HfFe4Al8 in I4/mmm, #139 / the RPA on a reaction (on r2SCAN's orbitals) / energy released on reaction with solid S (RPA) 2.31 eV per S atom
NiPdGe in P-62m, #189 / the RPA on a reaction (on r2SCAN's orbitals) / energy released on reaction with solid S (RPA) 0.57 eV per S atom